Computed values

[r2SCAN+rVV10] NaInSnSb in R-3m: ρ = 4.93 g cm⁻³, decomposition energy (negative if stable) = 34 meV per atom, atomisation energy per atom = 2.76 eV atom⁻¹, N(E_F) = 0.01 per eV per atom
[r2SCAN+U] LiCo2F6 in C2, monoclinic: ρ = 4.18 g cm⁻³
[r2SCAN+rVV10] In2GeSe in I-42d: ρ = 5.42 g cm⁻³, decomposition energy (negative if stable) = 15 meV per atom, atomisation energy per atom = 3.33 eV atom⁻¹
[r2SCAN] Co3Ni3Cu in P4/nmm, tetragonal: ρ = 9.20 g cm⁻³, decomposition energy (negative if stable) = 27 meV per atom, atomisation energy per atom = 4.57 eV atom⁻¹, N(E_F) = 0.73 per eV per atom
[r2SCAN] LiTaCo2B8 in Amm2, orthorhombic: ρ = 6.68 g cm⁻³, decomposition energy (negative if stable) = 91 meV per atom, atomisation energy per atom = 6.01 eV atom⁻¹, N(E_F) = 0.28 per eV per atom
[r2SCAN+rVV10] NiZnAsBr in P3m1: ρ = 6.27 g cm⁻³, decomposition energy (negative if stable) = 43 meV per atom, atomisation energy per atom = 3.30 eV atom⁻¹, N(E_F) = 0.25 per eV per atom
[r2SCAN] ZnBe3Mo4N8 in Pm, monoclinic: ρ = 6.62 g cm⁻³, decomposition energy (negative if stable) = 35 meV per atom, atomisation energy per atom = 5.37 eV atom⁻¹
[SCAN] Cr3TiTe6 in P-31m: ρ = 6.29 g cm⁻³, N(E_F) = 0.33 per eV per atom
[r2SCAN] InZr3N5 in Pbam, orthorhombic: ρ = 6.77 g cm⁻³, decomposition energy (negative if stable) = 121 meV per atom, atomisation energy per atom = 6.13 eV atom⁻¹
[optB86b-vdW] TlSe-type thallium indium diselenide: ρ = 7.07 g cm⁻³, decomposition energy (negative if stable) = -41 meV per atom; vs measured: density 7.18 g/cm³ (tetragonal, single crystal, 293 K)
[r2SCAN] CrNi2Ir in P3_121, trigonal: ρ = 12.50 g cm⁻³, decomposition energy (negative if stable) = 42 meV per atom, atomisation energy per atom = 5.06 eV atom⁻¹, N(E_F) = 0.95 per eV per atom
[r2SCAN] BaCu3Ga5 in P4/mbm, tetragonal: ρ = 7.00 g cm⁻³, decomposition energy (negative if stable) = 79 meV per atom, atomisation energy per atom = 3.35 eV atom⁻¹, N(E_F) = 0.34 per eV per atom